Simulation summary

CaCuAl (I4/mmm), neutral Al interstitial, 30-atom cell, from the pure elements
functional: MS-PBEl
remark: doubtful: it includes the strain energy of another functional's geometry
defect formation energy: 1.0 eV

tetragonal intermetallic La₂Ir₃PdAl₄ (P-4m2), neutral aluminum-on-palladium antisite (Al_Pd), relative to the pure elements, supercell of 40 atoms
functional: OFR2
remark: doubtful: it includes the strain energy of another functional's geometry
defect formation energy: 1.2 eV

tetragonal WMn₂Si (tungsten manganese silicide) (P4/mmm), neutral tungsten monovacancy (V_W), relative to the pure elements, supercell of 32 atoms
functional: MACE-MPA-0 (machine-learned potential)
defect formation energy: 1.4 eV

tetragonal Sc₃ZrSb₂ (scandium zirconium antimonide) (P-4m2), neutral scandium-on-zirconium antisite (Sc_Zr), relative to the pure elements, supercell of 24 atoms
functional: r2SCAN
defect formation energy: -0.3 eV

hexagonal intermetallic Ni₃AgIn₂ (P-6m2), neutral silver-on-nickel antisite (Ag_Ni), relative to the pure elements, supercell of 36 atoms
functional: LDA
remark: doubtful: it includes the strain energy of another functional's geometry
defect formation energy: 0.1 eV

monazite-type lead selenate, neutral lead monovacancy (V_Pb), relative to the pure elements, supercell of 24 atoms
functional: LDA
remark: doubtful: it includes the strain energy of another functional's geometry
defect formation energy: 6.4 eV

Y2Pd6B (P4/mmm), neutral B vacancy, 36-atom cell, from the pure elements
functional: PBEsol
defect formation energy: -0.8 eV

Nb3Ru5B2 (P4/mbm), neutral Nb vacancy (8-fold site), 40-atom cell, from the pure elements
functional: BEEF-vdW
remark: doubtful: it includes the strain energy of another functional's geometry
defect formation energy: 2.4 eV

orthorhombic NiBi₂O₆ (nickel bismuth oxide) (Pnnm), neutral oxygen monovacancy (V_O) (site 2 of 2), relative to the pure elements, supercell of 36 atoms
functional: HSE06
remark: doubtful: it includes the strain energy of another functional's geometry
defect formation energy: -1.5 eV

tetragonal YCu₂Sb₂S₂O₄ (I4/mmm), neutral antimony monovacancy (V_Sb), relative to the pure elements, supercell of 44 atoms
functional: PET-OMat-S (machine-learned potential)
remark: doubtful: it includes the strain energy of another functional's geometry
defect formation energy: 3.0 eV

monoclinic Y₂Pt₈P (yttrium platinum phosphide) (Cm), neutral platinum monovacancy (V_Pt) (site 2 of 5), relative to the pure elements, supercell of 33 atoms
functional: optB88-vdW
remark: doubtful: it includes the strain energy of another functional's geometry
defect formation energy: 1.5 eV

monoclinic Na₃Mg₂BiO₆ (sodium magnesium bismuth oxide) (C2/m), neutral magnesium monovacancy (V_Mg), relative to the pure elements, supercell of 36 atoms
functional: PET-OMat-S (machine-learned potential)
defect formation energy: 8.4 eV

orthorhombic Pd₄Ge (palladium germanide) (Cmmm), neutral hydrogen interstitial (Hᵢ), 30-atom simulation cell, Ge-rich chemical potentials
functional: LDA
remark: doubtful: it includes the strain energy of another functional's geometry
defect formation energy: -0.6 eV

cubic intermetallic MgZrPdZn (F-43m), neutral zirconium-on-magnesium antisite (Zr_Mg), relative to the pure elements, supercell of 32 atoms
functional: HSE06
remark: doubtful: it includes the strain energy of another functional's geometry
defect formation energy: 0.6 eV

tetragonal intermetallic Ti₂Ta₅ (I4/mmm), neutral tantalum monovacancy (V_Ta) (next to 8 Ta), 35-atom simulation cell, Ta-rich chemical potentials
functional: r2SCAN
defect formation energy: 2.9 eV

Ba2SrMg (P4mm), neutral Ba vacancy (12-fold site), 32-atom cell, from the pure elements
functional: r2SCAN+D3(BJ)
remark: doubtful: it includes the strain energy of another functional's geometry
defect formation energy: 0.9 eV

tetragonal intermetallic Ta₂WAl (P4/mmm), neutral tantalum-on-tungsten antisite (Ta_W), relative to the pure elements, supercell of 32 atoms
functional: LDA
remark: doubtful: it includes the strain energy of another functional's geometry
defect formation energy: -0.1 eV

monoclinic WMo₅C₃ (tungsten molybdenum carbide) (Cm), neutral tungsten monovacancy (V_W), relative to the pure elements, supercell of 36 atoms
functional: PET-OMat-S (machine-learned potential)
defect formation energy: 2.3 eV

SrY3In4 (P4/mmm), neutral Sr-on-Y antisite (site 3 of 3), 32-atom cell, from the pure elements
functional: PET-OMAD-S (machine-learned potential)
defect formation energy: 0.5 eV

Zr2Nb2CN (P4mm), neutral C-on-N antisite, 24-atom cell, from the pure elements
functional: WC
remark: doubtful: it includes the strain energy of another functional's geometry
defect formation energy: 1.5 eV

tetragonal intermetallic La₂Ni₂Sn (P4/mbm), neutral lanthanum monovacancy (V_La), relative to the pure elements, supercell of 30 atoms
functional: PBEsol
defect formation energy: 3.5 eV

monoclinic HgZn₇S₈ (mercury zinc sulfide) (Cm), neutral mercury-on-zinc antisite (Hg_Zn) (site 1 of 7), relative to the pure elements, supercell of 32 atoms
functional: MACE-MPA-0 (machine-learned potential)
defect formation energy: 1.5 eV

rhombohedral BaHfAs₂ (barium hafnium arsenide) (R-3m), neutral arsenic monovacancy (V_As), relative to the pure elements, supercell of 28 atoms
functional: MACE-MPA-0 (machine-learned potential)
defect formation energy: 2.3 eV

orthorhombic intermetallic Y₂ZnAl (Amm2), neutral yttrium interstitial (Yᵢ), relative to the pure elements, supercell of 24 atoms
functional: BEEF-vdW
remark: doubtful: it includes the strain energy of another functional's geometry
defect formation energy: 2.3 eV

Ca3Zn (Cmcm), neutral Zn interstitial, 24-atom cell, Ca-rich
functional: HSE06
remark: doubtful: it includes the strain energy of another functional's geometry
defect formation energy: 0.6 eV

trigonal KCdBiCl₆ (potassium cadmium bismuth chloride) (P312), neutral chlorine interstitial (Clᵢ), relative to the pure elements, supercell of 27 atoms
functional: r2SCAN+D3(BJ)
defect formation energy: 0.7 eV

hexagonal Ta₃NbC₂N₂ (P-6m2), neutral niobium monovacancy (V_Nb), relative to the pure elements, supercell of 32 atoms
functional: PET-OMat-S (machine-learned potential)
defect formation energy: 5.4 eV

tetragonal intermetallic ZrTiPd₁₄ (P4/mmm), neutral palladium monovacancy (V_Pd) (site 4 of 5), relative to the pure elements, supercell of 32 atoms
functional: SevenNet-l3i5 (machine-learned potential)
defect formation energy: 1.4 eV

tetragonal intermetallic Pt₂AuCu₉ (P4/mmm), neutral copper-on-gold antisite (Cu_Au), relative to the pure elements, supercell of 48 atoms
functional: r2SCAN
defect formation energy: 0.4 eV

triclinic Ta₃WTi₂C₆ (tantalum tungsten titanium carbide) (P-1), neutral titanium monovacancy (V_Ti), relative to the pure elements, supercell of 24 atoms
functional: PBEsol
defect formation energy: 6.1 eV

orthorhombic Zr₃NbC₄ (zirconium niobium carbide) (Cmmm), neutral carbon monovacancy (V_C) (next to 1 Nb and 5 Zr), relative to the pure elements, supercell of 32 atoms
functional: PET-OMAD-S (machine-learned potential)
defect formation energy: 1.2 eV

Hf3N2O3 (Cmc21), neutral N vacancy (3-fold site), 32-atom cell, from the pure elements
functional: SevenNet-l3i5 (machine-learned potential)
defect formation energy: 4.4 eV